Computed values

formula	symmetry	system	functional	remark	result
orthorhombic barium copper oxide BaCu3O4	Cmmm	Li_{Cu} center (site 1 of 2), 16.7% Li	HSEsol	doubtful: the k-mesh, or the interpolation on it, may be too coarse	theoretical energy gap between occupied and unoccupied states 0.000 eV
rhombohedral scandium rhenium oxide Sc6ReO12	R-3	Vac_{O}^{0} center (3-fold site), 38-atom cell	HSE12s	-	theoretical energy gap between occupied and unoccupied states 2.114 eV; M_tot per cell 4 μ_B; largest single-site spin moment (m_max) 1.133 μ_B
rhombohedral ordered MgSe0.5Te0.5	R3m	Bi_{Se} center, 1 in 16	GW (G₀W₀@r²SCAN)	-	theoretical energy gap between occupied and unoccupied states 1.640 eV
rhombohedral Al3As4In5Sb4	R3m	O_{i}^{0} center, 48-atom cell	PBEsol	-	theoretical energy gap between occupied and unoccupied states 0.024 eV